Computed values

formula, space group, functional, remark, E_f [eV atom⁻¹]
Sc4Zn, I4/mmm, rev-vdW-DF2, doubtful: it includes the strain energy of another functional's geometry, -0.13
Ni2PdSn4, P1, MACE-MPA-0 (machine-learned potential), -, -0.31